FeGeF₇ in C222₁, No. 20
functional: r²SCAN+U+rVV10
E_f: -2.6 eV per atom